InGaZnO4 with an amorphous structure, O atom (bonded to 1 In, 1 Ga and 1 Zn; 3.12 Å from the defect) at interstitial H (charge -1; as a hydroxyl; nearest metals Zn at 2.4 Å, Zn at 2.5 Å, Ga at 2.5 Å, Ga at 2.5 Å and In at 2.8 Å) by HSE06 on r2SCAN geometries (remark: such values missed their lab check; a learned potential made the glass; metals trap two of the electrons, and in HSE06 such forms are almost never as stable as charge +1) => nuclear quadrupole coupling constant C_Q of ¹⁷O 5.52 MHz